Within r²SCAN+U, triclinic SrCaNiP$_{2}$O$_{8}$ (space group P-1) is found to have an elastic constant (C24) of -6.9 GPa, an elastic constant (C25) of 3.9 GPa, an elastic constant (C26) of 6.5 GPa, an elastic constant (C34) of 10.0 GPa, an elastic constant (C35) of 4.5 GPa and an elastic constant (C36) of 1.5 GPa.
Within r2SCAN, Nb4AuGeC2 (space group P-6m2) is found to have an elastic constant (C11) of 277 GPa, an elastic constant (C12) of 124 GPa, an elastic constant (C13) of 179 GPa, an elastic constant (C33) of 280 GPa and an elastic constant (C44) of 92.4 GPa.
Within r2SCAN, orthorhombic Fe$_{2}$WV$_{3}$ (space group Cmmm) is found to have an elastic constant (C11) of 281 GPa, an elastic constant (C12) of 110 GPa, an elastic constant (C13) of 87.5 GPa, an elastic constant (C22) of 282 GPa, an elastic constant (C23) of 88.3 GPa and an elastic constant (C33) of 310 GPa.
Within r²SCAN+rVV10, monoclinic silicon monotelluride (SiTe) (space group Cm) (remark: elastically unstable) is found to have an elastic constant (C44) of -1.1 GPa, an elastic constant (C55) of 19.8 GPa, an elastic constant (C66) of 17.3 GPa, an elastic constant (C15) of -2.7 GPa, an elastic constant (C25) of 4.3 GPa and an elastic constant (C35) of -21.6 GPa.
Ba4TeSeS2 (space group P2/m) was studied in r²SCAN+rVV10, where its elastic constant (C46) equals 11.4 GPa.
Within r2SCAN, monoclinic Au$_{8}$Pd$_{3}$ (space group C2/m) is found to have an elastic constant (C44) of 51.4 GPa, an elastic constant (C55) of 31.1 GPa, an elastic constant (C66) of 46.7 GPa, an elastic constant (C15) of -14.7 GPa, an elastic constant (C25) of 0.0 GPa and an elastic constant (C35) of 12.7 GPa.
Rh5Ga2Si (space group Pbam) was studied in r2SCAN, where its elastic constant (C44) equals 107 GPa, its elastic constant (C55) equals 115 GPa and its elastic constant (C66) equals 91.7 GPa.
Within r²SCAN+U, In2CrF6 (space group P-1) is found to have an elastic constant (C44) of 25.4 GPa, an elastic constant (C55) of 21.4 GPa, an elastic constant (C66) of 30.4 GPa, an elastic constant (C14) of 3.6 GPa, an elastic constant (C15) of 5.0 GPa and an elastic constant (C16) of -10.5 GPa.
Within r2SCAN, orthorhombic Al$_{5}$As$_{2}$PSe$_{3}$ (space group Pmm2) is found to have an elastic constant (C11) of 122 GPa, an elastic constant (C12) of 14.2 GPa, an elastic constant (C13) of 37.6 GPa, an elastic constant (C22) of 111 GPa, an elastic constant (C23) of 35.6 GPa and an elastic constant (C33) of 82.5 GPa.
triclinic MnVO$_{5}$P (space group P-1) was studied in r²SCAN+U, where its elastic constant (C24) equals 11.9 GPa, its elastic constant (C25) equals -2.0 GPa, its elastic constant (C26) equals 2.1 GPa, its elastic constant (C34) equals 20.0 GPa, its elastic constant (C35) equals -5.4 GPa and its elastic constant (C36) equals 23.5 GPa.
triclinic InMg$_{2}$ (space group P-1) was studied in r2SCAN, where its elastic constant (C44) equals 17.1 GPa, its elastic constant (C55) equals 19.0 GPa, its elastic constant (C66) equals 19.4 GPa, its elastic constant (C14) equals -4.7 GPa, its elastic constant (C15) equals 0.6 GPa and its elastic constant (C16) equals -0.6 GPa.
Within r2SCAN, monoclinic lead(II) arsenate (Pb$_{3}$(AsO$_{4}$)$_{2}$) (space group P2$_{1}$/c) is found to have an elastic constant (C46) of -1.0 GPa.
tetragonal In$_{2}$Ba$_{4}$Te$_{2}$S$_{5}$ (space group P4/mbm) was studied in r²SCAN+rVV10, where its elastic constant (C11) equals 62.2 GPa, its elastic constant (C12) equals 26.4 GPa, its elastic constant (C13) equals 23.3 GPa, its elastic constant (C33) equals 79.9 GPa, its elastic constant (C44) equals 20.3 GPa and its elastic constant (C66) equals 25.2 GPa.
MgCu (space group Pm-3m) was studied in r2SCAN, where its elastic constant (C11) equals 103 GPa, its elastic constant (C12) equals 64.2 GPa and its elastic constant (C44) equals 69.6 GPa.
Within r2SCAN, Gd2Si2O7 (space group P21/c) is found to have an elastic constant (C46) of 15.0 GPa.
monoclinic Fe$_{2}$PO$_{4}$Cl (space group C2/c) was studied in r²SCAN+U, where its elastic constant (C44) equals 34.4 GPa, its elastic constant (C55) equals 35.9 GPa, its elastic constant (C66) equals 19.8 GPa, its elastic constant (C15) equals -3.0 GPa, its elastic constant (C25) equals -18.0 GPa and its elastic constant (C35) equals -6.2 GPa.
Within r²SCAN+rVV10, monoclinic NiSbSe$_{4}$ (space group P2/m) is found to have an elastic constant (C46) of -2.1 GPa.
rhombohedral Fe$_{8}$Hf$_{3}$Mg (space group R3m) was studied in r2SCAN, where its elastic constant (C11) equals 253 GPa, its elastic constant (C12) equals 80.5 GPa, its elastic constant (C13) equals 68.0 GPa, its elastic constant (C33) equals 255 GPa, its elastic constant (C44) equals 72.0 GPa and its elastic constant (C14) equals -16.3 GPa.
Ni4ZnIn (space group C2/m) was studied in r2SCAN, where its elastic constant (C44) equals 101 GPa, its elastic constant (C55) equals 51.5 GPa, its elastic constant (C66) equals 91.7 GPa, its elastic constant (C15) equals 14.8 GPa, its elastic constant (C25) equals 6.4 GPa and its elastic constant (C35) equals -11.9 GPa.
Within r2SCAN, monoclinic PdFeP$_{6}$ (space group C2/m) is found to have an elastic constant (C11) of 301 GPa, an elastic constant (C12) of 66.7 GPa, an elastic constant (C13) of 77.5 GPa, an elastic constant (C22) of 292 GPa, an elastic constant (C23) of 78.6 GPa and an elastic constant (C33) of 289 GPa.
Within r2SCAN, orthorhombic TiAcAsO$_{2}$ (space group Cmcm) is found to have an elastic constant (C44) of 67.1 GPa, an elastic constant (C55) of 82.0 GPa and an elastic constant (C66) of 72.2 GPa.
Within r2SCAN, IrZn4 (space group C2/c) is found to have an elastic constant (C46) of -2.9 GPa.
Within r2SCAN, monoclinic Sc$_{6}$As$_{3}$Se$_{2}$S (space group C2/m) is found to have an elastic constant (C44) of 85.0 GPa, an elastic constant (C55) of 52.6 GPa, an elastic constant (C66) of 49.9 GPa, an elastic constant (C15) of 16.8 GPa, an elastic constant (C25) of -7.8 GPa and an elastic constant (C35) of -5.5 GPa.
Within r2SCAN, CaLaNi2Pt6B2 (space group Cmmm) is found to have an elastic constant (C11) of 271 GPa, an elastic constant (C12) of 105 GPa, an elastic constant (C13) of 117 GPa, an elastic constant (C22) of 275 GPa, an elastic constant (C23) of 120 GPa and an elastic constant (C33) of 320 GPa.
Within r2SCAN, orthorhombic Al$_{4}$NiCe (space group Cmcm) is found to have an elastic constant (C44) of 64.3 GPa, an elastic constant (C55) of 91.2 GPa and an elastic constant (C66) of 70.8 GPa.
guyanaite (chromium oxyhydroxide) (space group Pmn2$_{1}$) was studied in r²SCAN+U, where its elastic constant (C11) equals 314 GPa, its elastic constant (C12) equals 111 GPa, its elastic constant (C13) equals 98.4 GPa, its elastic constant (C22) equals 295 GPa, its elastic constant (C23) equals 124 GPa and its elastic constant (C33) equals 368 GPa.
LiInSi2O6 (space group C2/c) was studied in r2SCAN, where its elastic constant (C11) equals 156 GPa, its elastic constant (C12) equals 83.3 GPa, its elastic constant (C13) equals 58.3 GPa, its elastic constant (C22) equals 159 GPa, its elastic constant (C23) equals 85.6 GPa and its elastic constant (C33) equals 283 GPa.
Within r2SCAN, triclinic Pt$_{2}$Sr$_{13}$ (space group P-1) is found to have an elastic constant (C11) of 26.3 GPa, an elastic constant (C12) of 7.3 GPa, an elastic constant (C13) of 8.0 GPa, an elastic constant (C22) of 24.7 GPa, an elastic constant (C23) of 10.3 GPa and an elastic constant (C33) of 25.7 GPa.
Within r2SCAN, orthorhombic In$_{2}$RhSm (space group Cmcm) is found to have an elastic constant (C44) of 46.4 GPa, an elastic constant (C55) of 68.3 GPa and an elastic constant (C66) of 16.6 GPa.
orthorhombic NdLiGeO$_{4}$ (space group Pbcn) was studied in r2SCAN, where its elastic constant (C11) equals 259 GPa, its elastic constant (C12) equals 100 GPa, its elastic constant (C13) equals 87.6 GPa, its elastic constant (C22) equals 196 GPa, its elastic constant (C23) equals 89.1 GPa and its elastic constant (C33) equals 231 GPa.
orthorhombic ZnLuCsS$_{3}$ (space group Cmcm) was studied in r²SCAN+rVV10, where its elastic constant (C11) equals 88.9 GPa, its elastic constant (C12) equals 18.2 GPa, its elastic constant (C13) equals 14.4 GPa, its elastic constant (C22) equals 49.3 GPa, its elastic constant (C23) equals 13.8 GPa and its elastic constant (C33) equals 107 GPa.
orthorhombic AuV$_{15}$ (space group Pmmm) was studied in r2SCAN, where its elastic constant (C44) equals 56.4 GPa, its elastic constant (C55) equals 60.3 GPa and its elastic constant (C66) equals 61.0 GPa.